Computed values

Sc4IrAg3 (space group P4/mmm, no. 123) by DFT (PBEsol) -> bulk modulus B0 105 GPa
CsSrP (space group P4/nmm, no. 129) by DFT (PBEsol) -> bulk modulus B0 21 GPa
ordered YSb0.75As0.25 (space group Pm-3m, no. 221) by PET-OMAD-S (machine-learned potential) -> bulk modulus B0 60 GPa
La4O2Te3S (space group Cm, no. 8) by DFT (PBEsol) -> bulk modulus B0 66 GPa
BaCaMg2Au4Sn2 (space group C222, no. 21) by DFT (PBEsol) -> bulk modulus B0 67 GPa
Sc6RhP2 (space group P-62m, no. 189) by HSE06 hybrid DFT -> bulk modulus B0 96 GPa
CaAu2Si (space group R-3m, no. 166) by PET-MAD-S 1.6 (machine-learned potential) -> bulk modulus B0 69 GPa
ScBi2S4Br (space group C2/m, no. 12) by BEEF-vdW -> bulk modulus B0 27 GPa
CdIn4P4S (space group R3m, no. 160) by DFT (PBEsol) -> bulk modulus B0 65 GPa
LaEu3Fe4C4 (space group I4mm, no. 107) by MACE-MPA-0 (machine-learned potential) (remark: doubtful: it relaxed to a cell whose proportions differ from the given one's by over 8%) -> bulk modulus B0 75 GPa
HfAg2In (space group Fm-3m, no. 225) by PET-OMAD-S (machine-learned potential) -> bulk modulus B0 113 GPa
Zr3In2Al (space group P4/mmm, no. 123) by DFT (PBEsol) -> bulk modulus B0 106 GPa